Calculated properties

Al3 As2 Sb1 in P63mc, (10-10) slab, 10.7 Å thick by WC (remark: doubtful: it includes the strain energy of another functional's geometry) => E_surf 0.59 J/m²
Bi1 Cu1 Zn1 in F-43m, (110) slab, 10.9 Å thick by LDA (remark: doubtful: it includes the strain energy of another functional's geometry) => E_surf 0.73 J/m²
iridium(III) sulfide in Pbcn, (010) slab, 6.0 Å thick by mBEEF (remark: doubtful: it includes the strain energy of another functional's geometry) => E_surf 1.25 J/m²
Ru1 Sc2 Sn1 in P4/mmm, (110) slab, 9.1 Å thick by PBEsol => E_surf 1.51 J/m²
Ni1 Pt2 Y3 in P21/m, (010) slab, 8.7 Å thick by HISS (remark: doubtful: it includes the strain energy of another functional's geometry) => E_surf 1.36 J/m²
Pd1 Pt2 Ti2 in P4/mbm, (100) slab, 10.9 Å thick by rMS-RPBEl (remark: doubtful: it includes the strain energy of another functional's geometry) => E_surf 2.19 J/m²
C1 Hf2 N2 Nb2 in Imm2, (010) slab, 6.7 Å thick by PBEsol => E_surf 1.92 J/m²
low cristobalite (silica), (001) slab, 5.3 Å thick by HSE06 => E_surf 2.14 J/m²; vs measured: SiO2 (phase not stated): mean surface energy = 0.2577 J/m² (powder, filler surface in air, sum of dispersion and polar components, gravimetric wetting measurement)
Mo3 Nb4 V2 in P-3m1, (10-10) slab, 11.6 Å thick by HSE06 (remark: doubtful: it includes the strain energy of another functional's geometry) => E_surf 2.90 J/m²
Al1 Hf1 Ni1 Pd1 in P-6m2, (11-20) slab, 10.4 Å thick by PET-OMat-S (machine-learned potential) => E_surf 1.79 J/m²
Cd2 S3 Zn1 in P63mc, (10-10) slab, 10.4 Å thick by PET-MAD-S 1.6 (machine-learned potential) => E_surf 0.38 J/m²
O4 Sc1 W1 in Cmmm, (010) slab, 3.5 Å thick by MS-PBEl (remark: doubtful: it includes the strain energy of another functional's geometry) => E_surf 0.87 J/m²
Al1 Ni7 in I4/mmm, (100) slab, 7.0 Å thick by PET-OMat-S (machine-learned potential) => E_surf 2.36 J/m²
Co1 Ge2 Ru1 Sr1 in I-4m2, (100) slab, 8.2 Å thick by HSE06 (remark: doubtful: it includes the strain energy of another functional's geometry) => E_surf 1.52 J/m²
TaRuRhGe in I-4m2, (100) surface, 4.0 Å film by HSE12s+SOC (remark: doubtful: it includes the strain energy of another functional's geometry) => E_surf 2.49 J/m²
Hf1 N1 Ti1 in C2/m, (001) slab, 14.5 Å thick by SevenNet-l3i5 (machine-learned potential) => E_surf 1.13 J/m²
ordered In0.2Ga0.8P0.2As0.8 in R3m, (11-20) slab, 6.0 Å thick by HSE06 => E_surf 0.66 J/m²
Cu1 Er1 Pb1 in P63mc, (10-10) slab, 3.9 Å thick by PBEsol => E_surf 1.08 J/m²
Se4 Ta3 in P63/m, (0001) slab, 8.5 Å thick by PET-OMat-S (machine-learned potential) => E_surf 0.88 J/m²
Ti2C in P-3m1, (10-10) surface, 10.5 Å film by r2SCAN => E_surf 2.70 J/m²
W3MoC4 in Imm2, (100) surface, 5.8 Å film by HSE06 (remark: doubtful: it includes the strain energy of another functional's geometry) => E_surf 4.15 J/m²
Ga1 Ir1 O6 Sr1 in P312, (11-20) slab, 7.7 Å thick by LDA (remark: doubtful: it includes the strain energy of another functional's geometry) => E_surf 1.03 J/m²
Al1 Ni2 Pt3 in Cmmm, (010) slab, 11.6 Å thick by EAM (force field) => E_surf 2.03 J/m²
As1 Au1 K1 Rb1 in Ama2, (110) slab, 9.7 Å thick by PET-OMat-S+D3(BJ) (machine-learned potential) => E_surf 0.58 J/m²